Calculations on ordered LiTa0.5Nb0.5O3 [R3] with r2SCAN meta-GGA (remark: doubtful: it includes the strain energy of another functional's geometry) yield an E_mix (ref. LiTaO3 and LiNbO3, both R3c) of 2.192 meV/atom.